Crystal, Symmetry, Theory, Result
V₄AlC₂As, #187, DFT-r2SCAN, vanadium 3d density of states at the Fermi energy per eV per vanadium atom 0.86; aluminum 3p density of states at the Fermi energy per eV per aluminum atom 0.12; carbon 2p density of states at the Fermi energy per eV per carbon atom 0.064; arsenic 4s density of states at the Fermi energy per eV per arsenic atom 0.057; arsenic 4p density of states at the Fermi energy per eV per arsenic atom 0.089
SrRh₂B₂N, #139, DFT-r2SCAN, zz component of the B electric-field-gradient tensor in its principal axis system -1.25 ×10²¹ V/m²; η of the EFG at B 0.00; unsigned quadrupole coupling constant (QCC) of B 1.23 MHz; highest ν_NQR(B) 0.615 MHz; zz component of the N electric-field-gradient tensor in its principal axis system 0.83 ×10²¹ V/m²; η of the EFG at N 0.00
SrZrPt₂Ga₂, #164, DFT-r2SCAN, unscreened Drude ħω_p 4.12 eV; minimum unscreened plasma energy over polarizations 3.04 eV; lowest plasmon energy 13.11 eV; solar-weighted absorptance of an optically thick sample 48 %; fraction of daylight transmitted by a 10-nm-thick film 33 %; spectral width of the indefinite-permittivity range 0.01 eV
Ca₅Ag₁₂Zn₂, #12, DFT-r2SCAN, calcium 3d density of states at the Fermi energy per eV per calcium atom 0.44; silver 4d density of states at the Fermi energy per eV per silver atom 0.034; zinc 3d density of states at the Fermi energy per eV per zinc atom 0.005
Cs₂PdPu₃O₁₂, #12, DFT-r2SCAN, effective valence band density of states (300 K) 1e+19 cm^-3; separation of the two highest valence bands in the VBM spin channel 0.52 eV; energy offset to the valence-band maximum of the other spin channel 1.01 eV
Li2W2O7, P-1, DFT-r2SCAN, average partial charge on lithium by Bader partitioning 0.91 e; average partial charge on tungsten by Bader partitioning 3.08 e; average partial charge on oxygen by Bader partitioning -1.14 e
tin(II) phenylphosphonate (C₆H₅O₃PSn), #9, r²SCAN+rVV10, d_NN(H–C) 1.08 Å; nearest-neighbour C–C distance 1.39 Å; d_NN(P–O) 1.53 Å; d_NN(Sn–O) 2.09 Å
ZnTe₆O₁₃, #148, DFT-r2SCAN, "B/G 1.59; v_l 3.84 km/s; shear wave velocity 2.25 km/s; average speed of sound 2.49 km/s; Θ_D 305 K; κ_ph,min 0.78 W/m·K"
rubidium tetrathiotungstate (Rb₂WS₄), #62, DFT-HSE06, computed E_g (direct) 2.76 eV; computed electronic band gap E_g with SOC included 2.76 eV; computed SOC-corrected minimum direct gap 2.76 eV
Na2IrTeO6, R3, DFT-r2SCAN, Curie temperature 9.8 K; MFA critical temperature T_c 17 K; Θ_CW 17 K; bandwidth of the spin-wave dispersion 22 meV; spin-wave exchange stiffness D 10 meV Å²; micromagnetic exchange constant 0.03 pJ/m
CsKHgF6, P3m1, DFT-r2SCAN, average Bader volume of Cs 30.8 Å3; average Bader volume of K 21.1 Å3; average Bader volume of Hg 14.1 Å3; average Bader volume of F 15.7 Å3
PtInF7, P21/c, DFT-r2SCAN, hole effective mass at 23° from the normal to the bc plane 12 m_0; effective hole mass parallel to b 15 m_0; effective mass of holes in a direction inclined at 3° to [10−1] 20 m_0